{"compound": "Bi2Ge2Se5", "space_group": "P-3m1", "method": "r2SCAN shifted to the HSE06 gap + spin-orbit coupling", "refractive index at long wavelengths": 5.27, "electronic permittivity": 27.8, "refractive index at 589 nm": 5.49, "birefringence at long wavelengths": 0.389, "birefringence at 589 nm": 0.181, "onset of direct absorption at 1 per μm [eV]": 0.58}
{"compound": "C6H2N2S2", "space_group": "P-1", "method": "r2SCAN+rVV10 shifted to the HSE06 gap", "refractive index at long wavelengths": 2.01, "electronic permittivity": 4.05, "refractive index at 589 nm": 2.14, "birefringence at long wavelengths": 0.656, "birefringence at 589 nm": 0.886, "Abbe number": 7.8}
{"compound": "Au2SCl2", "space_group": "P-1", "method": "r2SCAN+rVV10 shifted to the HSE06 gap", "refractive index at long wavelengths": 3.76, "electronic permittivity": 14.1, "birefringence at long wavelengths": 2.532, "birefringence at 589 nm": 1.207, "onset of direct absorption at 1 per μm [eV]": 1.21, "calculated onset above band gap [eV]": 0.72}
{"compound": "SbH3C2O4F6", "space_group": "Cc", "method": "r2SCAN+rVV10 shifted to the HSE06 gap", "refractive index at long wavelengths": 1.50, "electronic permittivity": 2.26, "refractive index at 589 nm": 1.51, "birefringence at long wavelengths": 0.159, "birefringence at 589 nm": 0.168, "Abbe number": 65}
{"compound": "KAcSnO4", "space_group": "I4mm", "method": "r2SCAN shifted to the HSE06 gap", "refractive index at long wavelengths": 1.91, "electronic permittivity": 3.64, "refractive index at 589 nm": 1.94, "birefringence at long wavelengths": 0.030, "birefringence at 589 nm": 0.032, "Abbe number": 39}
{"compound": "CaMn2Bi2", "space_group": "P-3m1", "method": "r2SCAN+rVV10 shifted to the HSE06 gap", "refractive index at long wavelengths": 3.50, "electronic permittivity": 12.2, "refractive index at 589 nm": 4.15, "birefringence at long wavelengths": 0.074, "birefringence at 589 nm": 0.870, "onset of direct absorption at 1 per μm [eV]": 1.24}
{"compound": "Ba8Bi5F", "space_group": "I-4", "method": "r2SCAN shifted to the HSE06 gap + spin-orbit coupling", "refractive index at long wavelengths": 3.28, "electronic permittivity": 10.8, "refractive index at 589 nm": 3.22, "birefringence at long wavelengths": 0.229, "birefringence at 589 nm": 0.230, "onset of direct absorption at 1 per μm [eV]": 0.74}
{"compound": "Rb2Np3HfO12", "space_group": "R-3m", "method": "r2SCAN shifted to the HSE06 gap", "refractive index at long wavelengths": 1.99, "electronic permittivity": 3.97, "refractive index at 589 nm": 2.06, "birefringence at long wavelengths": 0.008, "birefringence at 589 nm": 0.022, "Abbe number": 21}
{"compound": "Ba2(O2)F2", "space_group": "P21/c", "method": "r2SCAN shifted to the HSE06 gap", "refractive index at long wavelengths": 1.66, "electronic permittivity": 2.74, "refractive index at 589 nm": 1.67, "birefringence at long wavelengths": 0.066, "birefringence at 589 nm": 0.072, "Abbe number": 52}
{"compound": "YCuSnSe2S", "space_group": "Cmcm", "method": "r2SCAN shifted to the HSE06 gap", "refractive index at long wavelengths": 3.19, "electronic permittivity": 10.2, "refractive index at 589 nm": 3.78, "birefringence at long wavelengths": 0.122, "birefringence at 589 nm": 0.174, "onset of direct absorption at 1 per μm [eV]": 2.24}
{"compound": "LiCuMnCl6", "space_group": "P42nm", "method": "r2SCAN+U shifted to the HSE06 gap", "refractive index at long wavelengths": 2.11, "electronic permittivity": 4.46, "refractive index at 589 nm": 2.77, "birefringence at long wavelengths": 0.213, "birefringence at 589 nm": 0.469, "onset of direct absorption at 1 per μm [eV]": 2.24}
{"compound": "CoNpI6", "space_group": "C2/m", "method": "r2SCAN+U+rVV10 shifted to the HSE06 gap", "refractive index at long wavelengths": 2.24, "electronic permittivity": 5.02, "refractive index at 589 nm": 2.54, "birefringence at long wavelengths": 0.120, "birefringence at 589 nm": 0.165, "onset of direct absorption at 1 per μm [eV]": 2.08}
{"compound": "Li3PrPm2Se6", "space_group": "C2/m", "method": "r2SCAN shifted to the HSE06 gap", "refractive index at long wavelengths": 2.50, "electronic permittivity": 6.24, "refractive index at 589 nm": 2.70, "birefringence at long wavelengths": 0.107, "birefringence at 589 nm": 0.141, "onset of direct absorption at 1 per μm [eV]": 3.12}
{"compound": "Li2TlCuCl4", "space_group": "Cmcm", "method": "r2SCAN shifted to the HSE06 gap", "refractive index at long wavelengths": 1.92, "electronic permittivity": 3.70, "refractive index at 589 nm": 1.98, "birefringence at long wavelengths": 0.094, "birefringence at 589 nm": 0.120, "Abbe number": 20}
{"compound": "Tl4NpSe4", "space_group": "C2/m", "method": "r2SCAN+rVV10 shifted to the HSE06 gap", "refractive index at long wavelengths": 2.98, "electronic permittivity": 8.86, "refractive index at 589 nm": 3.36, "birefringence at long wavelengths": 0.066, "birefringence at 589 nm": 0.073, "onset of direct absorption at 1 per μm [eV]": 1.82}
{"compound": "Sc2PoS2", "space_group": "Immm", "method": "r2SCAN+rVV10 shifted to the HSE06 gap", "refractive index at long wavelengths": 3.04, "electronic permittivity": 9.26, "refractive index at 589 nm": 4.08, "birefringence at long wavelengths": 0.564, "birefringence at 589 nm": 1.997, "onset of direct absorption at 1 per μm [eV]": 1.70}
{"compound": "Na2MnTe2", "space_group": "Ibam", "method": "r2SCAN+rVV10 shifted to the HSE06 gap", "refractive index at long wavelengths": 2.33, "electronic permittivity": 5.44, "refractive index at 589 nm": 2.53, "birefringence at long wavelengths": 0.086, "birefringence at 589 nm": 0.112, "Abbe number": 7.8}
{"compound": "Li2Mn(SO4)2·2H2O", "space_group": "P21/c", "method": "r2SCAN+U+rVV10 shifted to the HSE06 gap", "refractive index at long wavelengths": 1.58, "electronic permittivity": 2.49, "refractive index at 589 nm": 1.59, "birefringence at long wavelengths": 0.020, "birefringence at 589 nm": 0.020, "Abbe number": 80}
{"compound": "SmCuOTe", "space_group": "P4/nmm", "method": "r2SCAN shifted to the HSE06 gap", "refractive index at long wavelengths": 2.79, "electronic permittivity": 7.79, "refractive index at 589 nm": 3.05, "birefringence at long wavelengths": 0.054, "birefringence at 589 nm": 0.087, "onset of direct absorption at 1 per μm [eV]": 2.78}
{"compound": "KBaMoF6", "space_group": "P-31c", "method": "r2SCAN+U shifted to the HSE06 gap", "refractive index at long wavelengths": 1.53, "electronic permittivity": 2.36, "refractive index at 589 nm": 1.55, "birefringence at long wavelengths": 0.028, "birefringence at 589 nm": 0.029, "Abbe number": 63}
{"compound": "C2H4N4O2S2", "space_group": "P21/c", "method": "r2SCAN+rVV10 shifted to the HSE06 gap", "refractive index at long wavelengths": 1.80, "electronic permittivity": 3.25, "refractive index at 589 nm": 1.85, "birefringence at long wavelengths": 0.125, "birefringence at 589 nm": 0.119, "Abbe number": 23}
{"compound": "hexagonal Rb3Bi", "method": "r2SCAN+rVV10 shifted to the HSE06 gap", "refractive index at long wavelengths": 2.86, "electronic permittivity": 8.16, "refractive index at 589 nm": 2.22, "birefringence at long wavelengths": 0.295, "birefringence at 589 nm": 0.209, "onset of direct absorption at 1 per μm [eV]": 0.52}
{"compound": "NbHTeS", "space_group": "R3m", "method": "r2SCAN+rVV10 shifted to the HSE06 gap", "refractive index at long wavelengths": 3.48, "electronic permittivity": 12.1, "refractive index at 589 nm": 4.08, "birefringence at long wavelengths": 0.410, "birefringence at 589 nm": 0.660, "onset of direct absorption at 1 per μm [eV]": 2.50}
{"compound": "barium hexafluorostannate", "space_group": "R-3m", "method": "r2SCAN shifted to the HSE06 gap", "refractive index at long wavelengths": 1.50, "electronic permittivity": 2.24, "refractive index at 589 nm": 1.50, "birefringence at long wavelengths": 0.023, "birefringence at 589 nm": 0.024, "Abbe number": 91}